## CaP₂O₄ in I4/mmm
SevenNet-0 (machine-learned potential) results
formation enthalpy: -1.6 eV/atom

## MgPd₆Ga in P4/mmm
PBEsol results
formation enthalpy: -0.5 eV/atom

## Ti5Fe4Au in P4/mmm
r2SCAN+rVV10 results
formation enthalpy: -0.3 eV/atom

## LaY5Bi6 in C2/m
BEEF-vdW results
remark: doubtful: it includes the strain energy of another functional's geometry
formation enthalpy: -0.9 eV/atom